DFT results

When interstitial O in amorphous In-Ga-Zn oxide (In:Ga:Zn = 5:1:6) (at a site where it rests at charge 0 as a peroxide ion, with O bonded to Ga at 1.88 Å, In at 2.37 Å, and O bonded to Zn at 2.01 Å, Zn at 2.12 Å, In at 2.36 Å, Fermi level at the conduction band minimum, against ½O2) is calculated with HSE (remark: a learned potential made the glass; not checked against measurements, and a related check on crystals missed; a single hole may be bound too weakly; one site in one model; includes a lasting rearrangement of the glass), the ΔEf (charge -1) is 0.40 eV.
When interstitial oxygen near the interface between amorphous HfO2 and the underlying amorphous InGaZnO4 (0.8 Å into the amorphous HfO2 from interface 2, bonded to 1 Hf + 1 In + 1 O at charge 0, bonded to 3 Hf + 1 In at charge -2, Fermi level at the VBM of amorphous InGaZnO4, against O2 molecules) is calculated with HISS (remark: one site in one model; not converged with the cell's size; not checked against measurements), the ΔEf, charge state -2 is 6.11 eV.